When a surface Hf atom (bonded to 6 O, and to C of the adsorbate; 3.2 Å below the adsorbate-free surface's top heavy atom) beside intact adsorbed 1,3-dimethylimidazol-2-ylidene on amorphous HfO2 with 6.7 OH groups/nm² (at a coverage of 0.84/nm²) is calculated with HSE06 ΔSCF on r²SCAN+rVV10 geometries (remark: its lab check passed, but had no case like this; one small patch, and a learned potential made the glass; its calibration, in a metal, may not carry over; less sure for a transition metal in a compound), the core-level Hf 4f7/2 binding energy (from the vacuum level of the adsorbate-free surface, calibrated to one measured line) is 20.65 eV.
When a Hf atom (in C9H24HfN3; bonded to 3 N, and to 3 O of the surface) of the adsorbed product of the step Hf(NEtMe)4 → Hf(NEtMe)3* + NEtMe* on clean α-Al2O3(0001) (at a coverage of 0.73/nm²) is calculated with PBEsol ΔSCF on r²SCAN+rVV10 geometries (remark: its lab check passed, but had no case like this; its calibration, in a metal, may not carry over; the product may have lower forms; less sure, as electrons probably drifted into a level that the hole pulls down; less sure for a transition metal in a compound), the core-level Hf 4f7/2 binding energy (from the vacuum level of the adsorbate-free surface, calibrated to one measured line) is 21.33 eV.
We ran r²SCAN ΔSCF on r²SCAN+rVV10 geometries on a Hf atom (bonded to 4 F, and to 2 O of the surface) of intact adsorbed HfF4 on α-cristobalite SiO2(101) surface with 4.9 single silanol groups per nm² (at a coverage of 0.61/nm²) (remark: its lab check passed, but had no case like this; its calibration, in a metal, may not carry over; less sure for a transition metal in a compound) and found that its core-level Hf 4f7/2 binding energy (from the vacuum level of the adsorbate-free surface, calibrated to one measured line) is 23.64 eV.
We ran PBEsol ΔSCF on r²SCAN+rVV10 geometries on a Hf atom (in C9H24HfN3; bonded to 3 N, and to 2 N of the surface) of the adsorbed product of the step N-H* + Hf(NEtMe)4 → N-Hf(NEtMe)3* + HNEtMe on NH2/H-terminated Si(100)-(2×1) (one of each per dimer, all NH2 on the same side of the dimer row) (at a coverage of 0.85/nm²) (remark: its lab check passed, but had no case like this; its calibration, in a metal, may not carry over; the product may have lower forms; less sure, as electrons probably drifted into a level that the hole pulls down; less sure for a transition metal in a compound) and found that its core-level Hf 4f7/2 binding energy (from the vacuum level of the adsorbate-free surface, calibrated to one measured line) is 18.98 eV.
When a Hf atom (in Cl3Hf; bonded to 3 Cl, and to 2 N of the surface) of the adsorbed product of the step N-H* + HfCl4 → N-HfCl3* + HCl on β-Si3N4 (10-10) facet functionalized with NH2 at 4.5/nm² and NH at 4.5/nm² (at a coverage of 0.76/nm²) is calculated with HSE06 ΔSCF on r²SCAN+rVV10 geometries (remark: its lab check passed, but had no case like this; its calibration, in a metal, may not carry over; the product may have lower forms; less sure, as electrons probably drifted into a level that the hole pulls down; less sure for a transition metal in a compound), the core-level Hf 4f7/2 binding energy (from the vacuum level of the adsorbate-free surface, calibrated to one measured line) is 21.17 eV.
When a Hf atom (in Cl3Hf; bonded to 3 Cl, and to 2 F and O of the surface) of reacted HfCl4 (split into Cl3Hf (on F, O and Zn) and Cl (on Zn)) on fluorinated wurtzite ZnO(10-10), with 11.9 F per nm² (at a coverage of 0.75/nm²) is calculated with r²SCAN ΔSCF on r²SCAN+rVV10 geometries (remark: its lab check passed, but had no case like this; the surface is metastable, as it has a lower form; its calibration, in a metal, may not carry over; other products may be lower; less sure, as electrons probably drifted into a level that the hole pulls down; less sure for a transition metal in a compound), the core-level Hf 4f7/2 binding energy (from the vacuum level of the adsorbate-free surface, calibrated to one measured line) is 24.15 eV.
We ran PBEsol ΔSCF on r²SCAN+rVV10 geometries on a Hf atom (in C11H13Hf; bonded to 11 C, and to 2 O of the surface) of reacted HfCp2Me2 (split into C11H13Hf (on O) and CH3 (on Mo)) on (110) surface of molybdenum with a 2×1 superstructure of oxygen in threefold hollows at half-monolayer coverage (at a coverage of 0.89/nm²) (remark: its lab check passed, but had no case like this; its calibration, in a metal, may not carry over; other products may be lower; less sure for a transition metal in a compound) and found that its core-level Hf 4f7/2 binding energy (from the Fermi level, calibrated to one measured line) is 15.84 eV.
When a Hf atom (bonded to 4 I, and to 2 Si and 2 Ti of the surface) of intact adsorbed HfI4 on bare C54-TiSi2(001) (coverage 0.64 per nm²) is calculated with RPBE ΔSCF on r²SCAN+rVV10 geometries (remark: its lab check passed, but had no case like this; the thin slab distorts; the surface is metastable, as it has a lower form; its calibration, in a metal, may not carry over; less sure for a transition metal in a compound), the core-level Hf 4f7/2 binding energy (from the Fermi level, calibrated to one measured line) is 15.07 eV.
When a Hf atom (bonded to 4 Br, and to 4 Ru of the surface) of intact adsorbed HfBr4 on uncovered (0001) face of ruthenium (at a coverage of 0.99/nm²) is calculated with r²SCAN ΔSCF on r²SCAN+rVV10 geometries (remark: its lab check passed, but had no case like this; its calibration, in a metal, may not carry over; less sure for a transition metal in a compound), the core-level Hf 4f7/2 binding energy (from the Fermi level, calibrated to one measured line) is 15.31 eV.